vacuum-separated HfO2 (001) slab containing 8 cation planes and constructed from the non-centrosymmetric orthorhombic structure (space group Pca2_1), 2 H2O added per 26 Å² cell on each of the two surfaces, polar c axis, (+) and (−) faces those of the as-cut slab by one-shot HSE06 on r2SCAN+rVV10 orbitals and geometries (remark: the same calculation in r2SCAN+rVV10 missed its lab check; the film left that phase as it relaxed, and what it became depends on the search; rough, as the bare film leaves this phase) -> adsorption energy per H2O relative to the bare film (negative if favorable) -1.214 eV
vacuum-separated ZrO2 (011) slab containing 8 cation planes and constructed from the non-centrosymmetric orthorhombic structure (space group Pca2_1), polar axis: c, adsorbed H2O: 4 per face, cell area: 38 Å² by PBEsol on r2SCAN+rVV10 geometries (remark: the same calculation in r2SCAN+rVV10 missed its lab check; includes the effect of the field from its faces' net charge; rough, as the bare film leaves this phase) -> adsorption energy per H2O relative to the bare film (negative if favorable) -0.956 eV
unsupported 8-cation-layer Hf0.5Zr0.5O2 (112) slab cleaved from the tetragonal P42/nmc phase, cations ordered in alternating Hf and Zr planes, 4 H2O added to each face of the 37 Å² surface cell, Miller indices for a 3.6 × 3.6 × 5.2 Å cell by LDA on r2SCAN+rVV10 geometries (remark: the same calculation in r2SCAN+rVV10 missed its lab check; it may have no barrier to the lower form; rough, as the bare film leaves this phase; only metastable) -> adsorption energy per H2O relative to the bare film (negative if favorable) -1.570 eV